Calculated properties

According to r2SCAN, Sb on the N site in beta-Si3N4 (nitrogen site having 3 silicon neighbours, mean distance 1.74 Å, excess of spin-up over spin-down worth 1 μB at charge +3 and 0 μB at charge +2, charge +2 relaxed to a metastable form) (remark: it has rearranged away from the named sites; such barriers missed their lab check, and real ones can be far lower) has a classical activation energy for hole capture at charge +2, from the CC diagram of 0.18 eV and a ΔEb for h⁺ capture (Marcus), initial charge state +2 of 0.18 eV.